Simulation summary

HSE06 run on LuKO2 (P63/mmc), at 10 GPa finished: computed band gap = 5.7 eV
r2SCAN run on InCd2LiTe4 (I-42m) finished: computed band gap = 1.6 eV
r2SCAN run on AlCoNbLi (F-43m), -1.6% [110] uniaxial strain finished: computed band gap = 0.6 eV
HSE06@PBE run on Ag3AsSe3 (R3c), -0.75% biaxial strain in the (0001) plane finished: computed band gap = 1.3 eV
MS2 run on CuHfSiP (P4/nmm) finished: computed band gap = 0.0 eV
PBEsol run on beta-Si3N4 (P63/m), -0.8% uniaxial strain along [0001] finished: computed band gap = 4.4 eV [expt.: unstrained Si3N4 (amorphous): band gap = 5.0 eV (stoichiometric)]
v2-sregTM run on Sn3RuY3Ge2 (P-62m) finished: computed band gap = 0.0 eV
HSE06 run on HgAg2GeS2Te2 (Aem2) finished: computed band gap = 1.0 eV
RS-DDH run on CaSiP2O8 (C2/c), -3.6% [001] uniaxial strain finished: computed band gap = 9.4 eV
evGW0@r2SCAN run on MgAg2GeTe4 (Fmm2) finished: computed band gap = 0.7 eV
PBEsol run on CaHg2Ge (Fm-3m) finished: computed band gap = 0.0 eV
TM run on Ti2MnIr2PdAl2 (P-4m2), +0.8% biaxial strain in the (001) plane finished: computed band gap = 0.0 eV
HSE12s run on AlY3Mg2 (P-3m1), at the lattice parameters of Mg2Y3In finished: computed band gap = 0.0 eV
HSE06 run on Hg6TeS5 (P31m) finished: computed band gap = 0.3 eV
HSE06+D3(BJ) run on In5H9 (I4mm) finished: computed band gap = 0.0 eV
HSE06 run on ScY3O6 (R-3), +3% [0001] uniaxial strain finished: computed band gap = 6.1 eV
mBEEF run on Fe5Ta4Ti (P4/mmm), (001) biaxial strain, ε = -2.4% (remark: doubtful) finished: computed band gap = 0.0 eV
SCAN run on NbW (R-3m) finished: computed band gap = 0.0 eV
PBEsol run on Co3In2B2 (Cmmm) finished: computed band gap = 0.0 eV
vdW-DF-C09 run on LiRbH2Br2Cl2 (C2), C2-ordered, unlike-pair fraction 22% finished: computed band gap = 4.7 eV
HSE06+D3(BJ) run on C4H9NO4Se (Pc), at 1.5 GPa finished: computed band gap = 5.1 eV
HSE06 run on Nb4Ta3 (I4/mmm) finished: computed band gap = 0.0 eV
HSE06 run on Ni2ZrMg (Fm-3m) finished: computed band gap = 0.0 eV
HSEsol run on CuCoSnSe4 (Imma), +3% biaxial strain in the (001) plane, other dimensions held finished: computed band gap = 0.7 eV